According to DFT (r2SCAN), the point defect v_Ge⁰ (site 3 of 4) in monoclinic Ge2Si3C2 in Cm (42-atom cell, chemical potentials of the pure elements) has a formation energy of 4.1 eV.